First-principles data

La4O3 [I4/mmm, No. 139] / MACE-MPA-0 (machine-learned potential) (remark: without LO-TO splitting) / highest Γ-point phonon frequency 293 1/cm
C5H10N2NiO8 [P-1, No. 2] / BEEF-vdW (remark: without LO-TO splitting) / highest Γ-point phonon frequency 3571 1/cm
HfWS2Se2 [Cm, No. 8] / rVV10 (remark: without LO-TO splitting) / highest Γ-point phonon frequency 326 1/cm
C24H12B2N4S4 [P-1, No. 2], at 1.5 GPa / rVV10 (remark: without LO-TO splitting) / highest Γ-point phonon frequency 3147 1/cm